{"compound": "monoclinic ordered In0.5Ga1.5NAs", "space_group": "Pm, monoclinic", "system": "P = 12 GPa", "method": "PBE", "largest As–ligand distance in the first coordination shell [angstrom]": 2.559, "volumetric change [%]": -10.65}
{"compound": "monoclinic ordered In0.4Al0.6As", "space_group": "C2, monoclinic", "system": "-0.5% (001) biaxial strain", "method": "PBEsol", "largest As–ligand distance in the first coordination shell [angstrom]": 2.631, "out-of-plane strain normal to (001) [%]": 0.430}
{"compound": "Al7Ga2P3As6", "space_group": "Cm", "system": "-3% uniaxial strain along [100]", "method": "PBEsol", "largest As–ligand distance in the first coordination shell [angstrom]": 2.454, "mean transverse normal strain [%]": 0.796}
{"compound": "GaAl5As6", "space_group": "Pmm2", "method": "PBE", "largest As–ligand distance in the first coordination shell [angstrom]": 2.492}
{"compound": "monoclinic ordered In0.8Ga0.2P0.8As0.2", "space_group": "Cm, monoclinic", "system": "+1% (001) biaxial strain", "method": "PBEsol", "largest As–ligand distance in the first coordination shell [angstrom]": 2.629, "out-of-plane strain normal to (001) [%]": -1.003}
{"compound": "orthorhombic ZnAs", "space_group": "Pbca, orthorhombic", "system": "+2.4% uniaxial strain parallel to [010]", "method": "PBE", "largest As–ligand distance in the first coordination shell [angstrom]": 2.705, "mean transverse normal strain [%]": -0.619}
{"compound": "monoclinic ordered Ga0.75Al0.25As", "space_group": "Pm, monoclinic", "system": "+1% (001) biaxial strain", "method": "PBEsol", "largest As–ligand distance in the first coordination shell [angstrom]": 2.481, "out-of-plane strain normal to (001) [%]": -0.428}
{"compound": "orthorhombic ordered In0.6Al0.4As0.4Sb0.6", "space_group": "Imm2, orthorhombic", "method": "PBE", "largest As–ligand distance in the first coordination shell [angstrom]": 2.709}
{"compound": "Y4BiAsO4", "space_group": "C2/m", "system": "-4.5% uniaxial strain along [010]", "method": "PBEsol", "largest As–ligand distance in the first coordination shell [angstrom]": 3.875, "mean transverse normal strain [%]": 1.618}
{"compound": "monoclinic Ga4Al4N7As", "space_group": "Pm, monoclinic", "system": "P = 1.5 GPa", "method": "PBE", "largest As–ligand distance in the first coordination shell [angstrom]": 2.317, "volumetric change [%]": -0.985}
{"compound": "orthorhombic As2O5", "space_group": "Fdd2, orthorhombic", "system": "+2.4% (100) biaxial strain", "method": "PBEsol", "largest As–ligand distance in the first coordination shell [angstrom]": 1.782, "out-of-plane strain normal to (100) [%]": -1.789}
{"compound": "MnP-type FeAs", "system": "+0.8% (001) biaxial strain", "method": "PBEsol", "largest As–ligand distance in the first coordination shell [angstrom]": 2.455, "out-of-plane strain normal to (001) [%]": -0.638}